Computed values

bare TiN(100) versus amorphous SiO2 with 4.1 OH per nm², initial uptake of tetrakis(dimethylamido)molybdenum after the inhibitor aniline (100 Pa; a full layer wherever it stays), precursor at 10 Pa by transition-state theory on rev-vdW-DF2//r²SCAN+rVV10 (no better than guessing on published processes) (remark: this method missed its lab check on sticking probabilities; first steps on ideal surfaces, not a film's selectivity; one patch of a glass that a learned potential made; the slab has a lower form; this approach missed its lab check on selectivity; uptake on SiO2 may be too high; uptake on TiN(100) is rough) → log10(rate on TiN(100) / rate on SiO2) at 150 °C -56.9, log10(rate on TiN(100) / rate on SiO2) at 250 °C -48.1, log10(rate on TiN(100) / rate on SiO2) at 350 °C -42.1